Relaxed structures from a DFT study of C on O's site in a stack of monoclinic HfO2(001) between TiN(111) electrodes

They can include metastable forms and reference structures, such as a clean host or a free molecule. Learned potentials proposed many of the starting structures, and made any amorphous part.

A periodic cell (CHf72N60O143Ti80, net moment 0.5 μB), relaxed in r2SCAN:
356
Lattice="15.3412 0 0 0 10.3626 0 -0.6477 1.15 25.4566" pbc="T T T"
Ti 14.048 2.75 0.01
Ti 6.365 5.345 0.004
Ti 4.792 7.953 0.013
Ti 6.38 0.149 0.08
Ti 9.36 0.07 0.125
Ti 0.227 0.19 0.094
Ti 1.683 2.698 0.111
Ti 4.814 2.679 0.057
Ti 7.888 2.744 0.085
Ti 9.355 5.309 0.098
Ti 0.184 5.379 0.101
Ti 1.687 7.918 0.13
Ti 7.833 7.923 0.066
N 10.975 0.994 1.126
N 14.019 1.021 1.142
N 3.273 3.575 1.138
N 6.335 3.604 1.136
N 12.493 3.615 1.124
N 1.771 6.159 1.119
N 4.788 6.171 1.123
N 10.965 6.17 1.096
N 13.985 6.208 1.138
N 12.477 8.796 1.106
N 1.788 0.976 1.151
N 4.791 0.987 1.16
N 7.877 1.002 1.217
N 0.202 3.589 1.16
N 9.432 3.569 1.156
N 7.864 6.179 1.166
N 6.342 8.749 1.172
N 9.41 8.722 1.166
N 0.172 8.78 1.156
N 3.263 8.756 1.166
Ti 3.268 1.817 2.34
Ti 12.494 1.836 2.307
Ti 4.794 4.437 2.293
Ti 10.973 4.44 2.302
Ti 13.993 4.444 2.311
Ti 1.752 4.464 2.346
Ti 3.27 7.003 2.313
Ti 9.41 7.048 2.322
Ti 12.477 7.016 2.26
Ti 4.802 9.621 2.336
Ti 10.954 9.627 2.321
Ti 13.999 9.63 2.317
Ti 0.21 1.851 2.393
Ti 6.36 1.869 2.377
Ti 9.396 1.876 2.36
Ti 7.858 4.452 2.363
Ti 6.344 7.011 2.358
Ti 0.19 7.055 2.377
Ti 1.749 9.63 2.36
Ti 7.874 9.62 2.383
N 12.479 5.307 3.545
N 10.944 7.894 3.548
N 1.735 2.696 3.605
N 4.794 2.71 3.58
N 7.881 2.727 3.606
N 10.958 2.723 3.579
N 14.001 2.713 3.582
N 0.201 5.293 3.591
N 3.264 5.298 3.577
N 6.323 5.301 3.578
N 9.408 5.293 3.579
N 1.722 7.882 3.611
N 4.794 7.887 3.58
N 7.862 7.882 3.593
N 13.999 7.903 3.566
N 0.188 10.472 3.606
N 3.258 10.48 3.599
N 6.329 10.485 3.592
N 9.418 10.49 3.591
N 12.471 10.5 3.568
Ti 4.789 0.964 4.823
Ti 7.865 1.004 4.818
Ti 10.938 0.998 4.84
Ti 0.201 3.57 4.826
Ti 3.255 3.555 4.817
Ti 6.332 3.572 4.812
Ti 12.48 3.567 4.816
Ti 1.734 6.15 4.834
Ti 4.773 6.142 4.806
Ti 10.925 6.148 4.785
Ti 7.871 6.183 4.831
Ti 14.025 6.166 4.8
Ti 3.241 8.733 4.829
Ti 6.338 8.76 4.833
Ti 9.363 8.757 4.822
Ti 12.474 8.758 4.759
Ti 1.701 0.962 4.873
Ti 14.007 0.99 4.852
Ti 9.408 3.569 4.856
Ti 0.179 8.764 4.859
N 12.463 7.021 5.927
N 0.186 1.806 6.044
N 3.272 1.824 6.038
N 6.335 1.829 6.004
N 9.427 1.861 6.014
N 1.739 4.403 6.038
N 7.874 4.434 6.042
N 10.938 4.439 6.013
N 14.017 4.413 6.012
N 4.774 4.458 5.979
N 3.263 7.01 6.03
N 6.338 7.011 6.012
N 9.383 7 5.983
N 4.785 9.643 6
N 7.843 9.593 6.04
N 10.9 9.639 5.986
N 13.988 9.61 6.047
N 12.437 1.853 6.083
N 0.17 6.994 6.069
N 1.73 9.579 6.058
Ti 12.527 5.315 7.045
Ti 10.953 7.901 6.982
Ti 14.03 2.669 7.129
Ti 4.851 2.761 7.063
Ti 6.325 5.247 7.11
Ti 4.837 7.923 7.059
Ti 6.346 10.447 7.127
Ti 12.449 10.38 7.14
Ti 9.337 10.532 7.106
Ti 1.714 2.649 7.172
Ti 7.865 2.656 7.185
Ti 0.188 5.205 7.168
Ti 3.294 5.278 7.171
Ti 9.392 5.348 7.173
Ti 1.715 7.846 7.161
Ti 7.89 7.788 7.229
Ti 13.834 7.862 7.162
Ti 0.204 10.401 7.2
Ti 3.3 10.453 7.181
Ti 10.976 2.796 7.253
O 3.295 3.433 8.38
O 7.805 6.027 8.432
O 3.29 8.599 8.39
O 7.89 0.896 8.531
O 6.238 3.53 8.463
O 13.892 6.068 8.463
C 12.15 8.587 8.542
O 6.239 8.671 8.476
O 13.767 0.996 8.611
O 0.387 3.573 8.553
O 0.379 8.718 8.601
O 11.202 2.917 9.273
Hf 4.286 1.8 9.641
Hf 4.261 6.976 9.633
Hf 9.542 1.881 9.657
Hf 10.419 7.703 9.728
Hf 12.26 4.536 9.824
Hf 2.17 4.573 9.805
Hf 14.854 7.256 9.837
Hf 2.184 9.717 9.844
Hf 15.054 2.113 9.892
Hf 7.354 4.61 9.891
Hf 7.332 9.668 9.898
Hf 12.566 10.019 10.011
O 5.653 0.509 10.3
O 5.622 5.704 10.303
O 0.589 5.684 10.445
O 10.769 5.83 10.376
O 10.741 10.777 10.391
O 0.62 10.809 10.491
O 13.81 3.513 10.801
O 8.786 3.373 10.88
O 8.834 8.558 10.884
O 3.574 3.357 10.958
O 3.615 8.527 10.966
O 13.884 8.708 11.004
O 3.217 0.749 11.187
O 8.355 0.782 11.218
O 3.186 5.93 11.184
O 13.53 6.107 11.218
O 13.687 0.992 11.348
O 8.274 5.909 11.287
O 1.016 3.263 11.393
O 1.092 8.49 11.466
O 11.406 8.666 11.51
O 6.343 3.576 11.572
O 6.38 8.755 11.579
O 11.486 3.719 11.765
Hf 4.787 4.817 12.109
Hf 14.97 4.848 12.125
Hf 4.796 9.994 12.119
Hf 9.865 4.911 12.162
Hf -0.269 10.002 12.24
Hf 9.866 10.029 12.185
Hf 2.509 2.27 12.545
Hf 7.611 2.295 12.525
Hf 7.634 7.422 12.514
Hf 12.704 2.359 12.579
Hf 2.495 7.431 12.551
Hf 12.741 7.475 12.585
O 6.024 1.037 12.93
O 11.158 1.047 12.946
O 5.998 6.227 12.933
O 1 0.965 13.049
O 0.929 6.128 13.01
O 11.122 6.283 12.979
O 4.088 3.36 13.513
O 9.187 3.374 13.513
O 14.305 3.363 13.503
O 4.077 8.546 13.52
O 9.192 8.535 13.522
O 14.317 8.513 13.574
O 3.647 0.727 13.782
O 8.76 0.713 13.794
O 3.634 5.902 13.79
O 8.761 5.915 13.831
O 13.853 5.894 13.818
O 13.92 0.689 13.88
O 6.811 3.039 14.322
O 1.665 3.109 14.264
O 6.812 8.209 14.329
O 1.662 8.262 14.292
O 11.963 2.989 14.444
O 11.928 8.246 14.376
Hf 0.089 1.81 14.796
Hf 5.192 1.812 14.753
Hf 10.297 1.805 14.78
Hf 0.07 6.981 14.786
Hf 5.192 6.994 14.755
Hf 10.305 7.002 14.791
Hf 2.954 4.426 15.175
Hf 8.069 4.412 15.179
Hf 13.189 4.42 15.222
Hf 2.953 9.603 15.18
Hf 8.056 9.583 15.178
Hf 13.201 9.601 15.237
O 1.331 5.627 15.6
O 6.421 5.594 15.56
O 11.523 5.572 15.56
O 11.518 10.747 15.556
O 1.33 10.804 15.608
O 6.42 10.771 15.555
O 4.503 3.293 16.126
O 9.631 3.298 16.145
O 4.503 8.474 16.131
O 14.747 3.297 16.151
O 9.626 8.483 16.159
O 14.754 8.468 16.187
O 4.06 0.754 16.41
O 9.159 0.764 16.392
O 4.061 5.935 16.427
O 9.164 5.943 16.424
O 14.29 5.947 16.443
O 14.302 0.764 16.47
O 2.145 3.64 16.981
O 7.249 3.626 16.972
O 2.157 8.828 17.002
O 7.255 8.808 16.993
O 12.426 3.714 17.093
O 12.414 8.878 17.087
Hf 0.513 4.841 17.416
Hf 5.609 4.814 17.388
Hf 10.722 4.835 17.404
Hf 0.511 10.014 17.434
Hf 5.604 9.991 17.387
Hf 10.712 10.007 17.387
Hf 3.368 2.234 17.805
Hf 8.485 2.235 17.797
Hf 13.626 2.242 17.845
Hf 3.368 7.411 17.821
Hf 8.494 7.414 17.822
Hf 13.625 7.426 17.863
O 11.926 1.107 18.133
O 11.918 6.312 18.142
O 6.86 1.006 18.205
O 1.726 1.065 18.195
O 1.729 6.239 18.208
O 6.863 6.191 18.217
O 4.928 3.337 18.753
O 10.042 3.327 18.76
O -0.159 3.357 18.78
O -0.158 8.537 18.821
O 4.929 8.517 18.761
O 10.046 8.52 18.785
O 9.588 5.859 19.027
O 9.569 11.03 18.987
O 4.486 11.057 19.036
O 4.49 5.876 19.065
O 14.717 5.883 19.068
O 14.719 11.051 19.086
O 2.571 2.973 19.63
O 7.655 2.99 19.586
O 7.673 8.155 19.636
O 12.884 2.869 19.739
O 2.571 8.14 19.661
O 12.87 8.076 19.768
Hf 11.177 1.737 19.991
Hf 6.055 1.763 20.016
Hf 6.068 6.934 20.035
Hf 11.171 6.935 20.026
Hf 0.925 1.799 20.072
Hf 0.911 6.984 20.086
Hf 3.758 4.393 20.428
Hf 8.932 4.363 20.424
Hf 3.765 9.581 20.418
Hf 8.925 9.585 20.42
Hf 14.055 4.392 20.454
Hf 14.059 9.581 20.498
O 12.369 5.504 20.711
O 2.135 5.574 20.821
O 12.38 10.679 20.758
O 2.154 10.758 20.801
O 7.306 5.58 20.945
O 7.284 10.752 20.939
O 10.563 3.299 21.316
O 0.227 3.241 21.425
O 5.304 3.212 21.363
O 5.336 8.404 21.364
O 10.502 8.472 21.387
O 0.207 8.407 21.493
O 9.971 11.07 21.533
O 9.971 5.878 21.634
O 4.934 5.826 21.722
O -0.245 5.869 21.723
O -0.234 11.05 21.715
O 4.919 11.039 21.661
O 8.11 3.455 22.141
O 2.953 3.659 22.231
O 8.05 8.687 22.262
O 3.01 8.88 22.268
O 13.271 3.828 22.364
O 13.283 9.068 22.52
Hf 6.445 4.563 22.599
Hf 6.379 9.813 22.617
Hf 1.293 4.75 22.717
Hf 11.534 4.767 22.686
Hf 11.46 9.941 22.707
Hf 1.328 9.934 22.754
Hf 14.014 2.016 22.862
Hf 4.017 2.116 22.943
Hf 9.684 2.294 22.943
Hf 14.046 7.243 22.916
Hf 4.106 7.313 22.926
Hf 9.475 7.45 22.937
O 12.064 1.499 23.131
O 12.104 6.647 23.169
O 2.224 1.27 23.337
O 2.468 6.281 23.322
O 5.628 3.105 24.067
O 5.692 8.304 24.079
O -0.187 3.028 24.213
O 7.283 5.591 24.168
O 7.192 10.762 24.233
O 10.073 10.912 24.224
O 4.43 10.802 24.28
O 8.672 2.941 24.524
Ti 11.88 1.287 25.263
Ti 2.604 6.4 25.332
Ti 11.867 6.481 25.269
Ti 2.625 1.186 25.361
Ti 10.339 3.88 25.415
Ti 10.296 9.09 25.398
Ti 13.379 9.11 25.407

A periodic cell (CHf72N60O143Ti80, net moment 0.9 μB), relaxed in r2SCAN:
356
Lattice="15.3412 0 0 0 10.3626 0 -0.6477 1.15 25.4566" pbc="T T T"
Ti 4.884 7.955 0.014
Ti 9.428 0.075 0.136
Ti 0.305 0.208 0.07
Ti 6.465 0.162 0.072
Ti 1.769 2.709 0.101
Ti 4.901 2.69 0.053
Ti 7.97 2.778 0.088
Ti 9.432 5.321 0.109
Ti 0.266 5.391 0.091
Ti 1.763 7.928 0.105
Ti 7.924 7.942 0.06
N 1.876 0.988 1.129
N 4.877 0.995 1.147
N 11.052 1.007 1.128
N 14.101 1.042 1.125
N 0.282 3.607 1.144
N 3.362 3.587 1.129
N 6.423 3.622 1.135
N 12.572 3.636 1.115
N 1.86 6.173 1.101
N 4.872 6.183 1.118
N 11.044 6.186 1.098
N 14.063 6.229 1.124
N 0.253 8.8 1.133
N 12.552 8.815 1.096
N 7.953 1.021 1.221
N 9.511 3.583 1.167
N 7.947 6.196 1.17
N 9.494 8.734 1.18
N 3.35 8.762 1.15
N 6.431 8.765 1.166
Ti 3.359 1.834 2.328
Ti 12.58 1.864 2.285
Ti 4.887 4.449 2.287
Ti 1.844 4.478 2.325
Ti 11.055 4.46 2.301
Ti 14.074 4.471 2.301
Ti 3.353 7.016 2.303
Ti 12.563 7.041 2.26
Ti 0.281 7.07 2.344
Ti 9.49 7.07 2.342
Ti 1.841 9.647 2.328
Ti 4.893 9.639 2.329
Ti 11.044 9.647 2.327
Ti 14.077 9.65 2.291
Ti 0.298 1.873 2.37
Ti 6.442 1.887 2.375
Ti 9.478 1.896 2.374
Ti 7.944 4.473 2.369
Ti 6.431 7.029 2.352
Ti 7.959 9.625 2.39
N 12.563 5.341 3.543
N 14.083 7.929 3.544
N 12.558 0.16 3.554
N 1.833 2.717 3.581
N 4.885 2.73 3.576
N 7.965 2.739 3.613
N 11.043 2.745 3.576
N 14.089 2.745 3.556
N 0.294 5.316 3.564
N 3.36 5.321 3.569
N 6.417 5.318 3.579
N 9.502 5.317 3.59
N 1.825 7.901 3.579
N 4.891 7.904 3.572
N 7.964 7.902 3.604
N 11.036 7.924 3.565
N 0.284 10.5 3.572
N 3.352 10.497 3.578
N 6.425 10.507 3.593
N 9.51 10.505 3.602
Ti 1.808 0.984 4.841
Ti 4.877 0.982 4.818
Ti 7.966 1.016 4.844
Ti 11.037 1.023 4.833
Ti 14.1 1.024 4.805
Ti 0.31 3.592 4.784
Ti 3.348 3.581 4.797
Ti 6.429 3.583 4.816
Ti 12.568 3.601 4.809
Ti 1.806 6.172 4.826
Ti 4.891 6.169 4.81
Ti 7.959 6.203 4.835
Ti 11.03 6.198 4.789
Ti 14.129 6.197 4.784
Ti 0.295 8.788 4.785
Ti 3.352 8.763 4.811
Ti 6.427 8.776 4.821
Ti 12.562 8.785 4.802
Ti 9.476 3.596 4.857
Ti 9.499 8.785 4.855
N 0.29 1.841 6.012
N 3.358 1.848 6.018
N 6.424 1.85 6.018
N 9.51 1.859 6.023
N 12.539 1.911 6.031
N 1.834 4.421 6.005
N 7.947 4.442 6.05
N 11.039 4.45 5.998
N 4.87 4.481 5.992
N 14.117 4.466 5.983
N 0.3 7.027 5.999
N 3.359 7.029 6.011
N 6.414 7.032 6.002
N 9.52 7.05 6.011
N 12.569 7.086 5.975
N 1.831 9.608 6.013
N 11.037 9.649 6.024
N 14.104 9.645 5.994
N 4.869 9.661 5.994
N 7.962 9.627 6.054
Ti 1.814 2.706 7.128
Ti 14.114 2.729 7.067
Ti 4.926 2.769 7.067
Ti 0.295 5.257 7.129
Ti 6.423 5.286 7.113
Ti 9.555 5.387 7.149
Ti 12.566 5.422 7.094
Ti 1.819 7.891 7.12
Ti 4.927 7.943 7.062
Ti 14.128 7.883 7.073
Ti 0.28 10.438 7.135
Ti 6.426 10.464 7.11
Ti 12.606 10.506 7.082
Ti 7.956 2.701 7.192
Ti 11.022 2.768 7.231
Ti 3.353 5.298 7.176
Ti 7.929 7.843 7.152
Ti 11.07 7.91 7.212
Ti 3.364 10.479 7.183
Ti 9.515 10.512 7.157
O 14.16 6.242 8.341
O 14.009 1.077 8.396
O 3.369 3.432 8.387
O 6.292 3.555 8.448
C 11.122 6.072 8.363
O 3.376 8.611 8.386
O 6.322 8.73 8.444
O 0.43 3.505 8.544
O 0.448 8.685 8.545
O 7.964 0.855 8.562
O 7.997 6.136 8.567
O 11.15 2.976 9.232
Hf 4.208 1.775 9.635
Hf 4.205 6.949 9.635
Hf 9.515 1.924 9.689
Hf 9.64 7.028 9.678
Hf 2.139 4.523 9.79
Hf 2.132 9.711 9.786
Hf 14.938 2.1 9.891
Hf 7.291 4.555 9.942
Hf 12.099 4.609 9.914
Hf 14.963 7.285 9.896
Hf 12.147 9.623 9.874
Hf 7.246 9.723 9.958
O 5.586 0.516 10.341
O 5.594 5.697 10.322
O 0.564 5.608 10.446
O 0.543 10.785 10.443
O 10.675 10.82 10.461
O 13.708 3.472 10.806
O 10.763 5.82 10.825
O 13.713 8.636 10.822
O 8.671 8.531 10.923
O 3.502 3.318 10.969
O 8.717 3.365 10.953
O 3.495 8.501 10.97
O 3.13 0.721 11.173
O 8.287 0.781 11.25
O 13.489 0.882 11.193
O 3.142 5.898 11.18
O 13.512 6.065 11.185
O 8.283 5.937 11.279
O 0.942 3.212 11.382
O 0.939 8.393 11.382
O 6.281 3.551 11.578
O 11.296 8.622 11.588
O 6.254 8.733 11.598
O 11.363 3.593 11.812
Hf 4.705 4.784 12.126
Hf 14.897 4.777 12.114
Hf 4.68 9.965 12.136
Hf 14.884 9.971 12.124
Hf 9.791 9.978 12.202
Hf 9.79 4.826 12.318
Hf 2.398 2.215 12.536
Hf 12.619 2.241 12.546
Hf 2.397 7.391 12.538
Hf 7.522 2.24 12.575
Hf 7.531 7.426 12.553
Hf 12.585 7.366 12.561
O 0.855 0.902 12.989
O 5.926 1.002 12.951
O 11.061 0.974 13.004
O 0.856 6.079 12.992
O 5.933 6.181 12.952
O 11.099 6.123 13.187
O 3.992 3.322 13.516
O 14.216 3.273 13.47
O 14.187 8.441 13.462
O 3.986 8.502 13.522
O 9.086 3.284 13.604
O 9.111 8.478 13.559
O 13.797 0.625 13.81
O 3.544 0.685 13.773
O 8.662 0.659 13.821
O 13.791 5.808 13.809
O 3.552 5.87 13.781
O 8.661 5.864 13.877
O 1.572 3.048 14.259
O 6.7 3.017 14.347
O 1.562 8.232 14.254
O 6.716 8.192 14.345
O 11.842 8.18 14.398
O 11.884 2.932 14.456
Hf -0.024 1.758 14.751
Hf 5.091 1.777 14.765
Hf 10.22 1.757 14.813
Hf -0.028 6.939 14.75
Hf 5.102 6.958 14.767
Hf 10.221 6.95 14.864
Hf 2.862 4.384 15.167
Hf 7.978 4.363 15.236
Hf 13.094 4.368 15.22
Hf 13.101 9.547 15.204
Hf 2.857 9.56 15.17
Hf 7.982 9.551 15.211
O 11.46 5.538 15.644
O 1.248 5.598 15.576
O 6.346 5.575 15.586
O 11.441 10.694 15.577
O 1.242 10.767 15.572
O 6.346 10.751 15.571
O 4.424 3.267 16.134
O 14.668 3.263 16.127
O 4.425 8.446 16.135
O 14.67 8.443 16.133
O 9.56 3.264 16.196
O 9.551 8.458 16.207
O 3.978 5.906 16.42
O 14.216 5.923 16.435
O 3.975 11.088 16.398
O 9.087 11.092 16.421
O 14.216 11.098 16.428
O 9.089 5.909 16.469
O 2.069 3.619 16.971
O 7.167 3.595 17.009
O 2.071 8.794 16.982
O 7.177 8.779 17.016
O 12.367 3.685 17.122
O 12.353 8.851 17.095
Hf 0.438 4.821 17.398
Hf 5.535 4.805 17.405
Hf 10.666 4.809 17.45
Hf 0.432 9.993 17.401
Hf 5.534 9.978 17.391
Hf 10.653 9.978 17.415
Hf 3.301 2.216 17.799
Hf 8.434 2.21 17.831
Hf 13.57 2.21 17.835
Hf 3.302 7.393 17.815
Hf 8.433 7.399 17.86
Hf 13.558 7.396 17.854
O 11.86 1.095 18.133
O 1.657 1.045 18.165
O 6.804 0.981 18.224
O 1.668 6.213 18.193
O 6.803 6.173 18.24
O 11.855 6.3 18.169
O -0.216 3.334 18.762
O 4.867 3.321 18.761
O 9.992 3.302 18.8
O -0.219 8.513 18.791
O 4.87 8.499 18.764
O 9.994 8.502 18.823
O 4.422 11.045 19.015
O 9.51 11.014 19.014
O 9.534 5.846 19.064
O 4.428 5.866 19.06
O 14.662 5.859 19.057
O 14.659 11.026 19.058
O 2.518 2.958 19.623
O 7.605 2.983 19.612
O 2.514 8.129 19.644
O 7.616 8.154 19.662
O 12.856 2.826 19.759
O 12.835 8.039 19.784
Hf 11.137 1.718 20.002
Hf 0.871 1.783 20.046
Hf 5.995 1.761 20.017
Hf 6.011 6.931 20.049
Hf 11.122 6.928 20.052
Hf 0.863 6.964 20.067
Hf 3.711 4.382 20.425
Hf 14.009 4.376 20.446
Hf 3.718 9.569 20.406
Hf 8.89 4.35 20.453
Hf 8.856 9.588 20.462
Hf 14.016 9.56 20.482
O 12.309 5.464 20.697
O 12.311 10.613 20.723
O 2.097 5.569 20.816
O 2.099 10.74 20.777
O 7.28 5.593 20.959
O 7.232 10.775 20.975
O 10.544 3.294 21.331
O 0.198 3.23 21.408
O 5.285 3.238 21.371
O 5.304 8.43 21.372
O 10.437 8.46 21.423
O 0.186 8.399 21.472
O 4.852 11.066 21.621
O 9.94 11.066 21.556
O 4.902 5.842 21.707
O -0.272 5.859 21.704
O 9.942 5.878 21.675
O -0.268 11.046 21.689
O 8.093 3.466 22.178
O 2.918 3.655 22.227
O 7.976 8.719 22.301
O 2.975 8.872 22.254
O 13.267 3.84 22.379
O 13.277 9.064 22.51
Hf 6.424 4.602 22.626
Hf 1.266 4.758 22.718
Hf 11.525 4.777 22.689
Hf 6.292 9.876 22.669
Hf 11.452 9.925 22.702
Hf 1.313 9.953 22.735
Hf 14.05 2.042 22.857
Hf 4.034 2.154 22.938
Hf 9.674 2.297 22.943
Hf 4.099 7.33 22.927
Hf 14.09 7.259 22.912
Hf 9.367 7.451 22.943
O 12.122 1.466 23.108
O 12.191 6.61 23.177
O 2.277 1.25 23.332
O 2.48 6.273 23.321
O 5.684 3.114 24.063
O 7.38 5.634 24.144
O 5.729 8.297 24.086
O -0.098 3.065 24.183
O 4.566 10.786 24.208
O 7.275 10.784 24.234
O 10.135 10.928 24.235
O 8.733 2.953 24.549
Ti 11.949 1.3 25.242
Ti 2.677 6.403 25.332
Ti 11.942 6.493 25.266
Ti 2.704 1.19 25.351
Ti 10.402 3.887 25.422
Ti 13.478 3.916 25.446
Ti 5.8 6.511 25.446
Ti 10.358 9.096 25.407
Ti 13.45 9.126 25.394
